Computed values

| compound | space group | theory | linear spin-splitting coefficient at the conduction band minimum (HSE06) [eV Å] | HSE06 Rashba fraction of the CBM spin texture [%] | ΔE_valley (VBM, HSE06) [meV] | HSE06 lowest direct band gap minus fundamental band gap, both including spin–orbit coupling [eV] |
|---|---|---|---|---|---|---|
| hexagonal cadmium monosulfide | - | HSE06 with spin-orbit coupling | 0.01 | 0.00 | 0.000 | 0.00 |
| Be1 Mg1 Te2 | I-42d, tetragonal | HSE06 with spin-orbit coupling | 0.00 | 0.00 | 0.000 | 0.00 |